Co<sub>8</sub>TiNb<sub>2</sub>Ta (space group #156), +1% uniaxial deformation along [0001]
functional: PET-OMat-S (machine-learned potential)
volume: 12.6 Å³/atom

CrCl<sub>2</sub> (space group #34)
functional: PBE0
largest spin moment on one atom: 3.698 μB
measured: CrCl2 (Pnnm): ordered moment = 3.68 μB (for Cr, 4.2 K)

ordered In<sub>0.5</sub>Ga<sub>0.5</sub>S, free-standing 2D crystal
functional: r²SCAN
remark: doubtful
electron affinity: 4.08 eV

ordered Ca<sub>3</sub>AsCl<sub>1.5</sub>Br<sub>1.5</sub> (space group #99)
functional: GGA-PBEsol
formation energy: -1.97 eV/atom